First-principles data

Crystal	Symmetry	System	Functional	Work function [eV]
Sc3Hf2NbN6	C2/m	(010) surface, 14.1 Å film	r²SCAN	2.85
Y4ScS4	I4/m	(110) surface, 11.9 Å film	TASK	1.84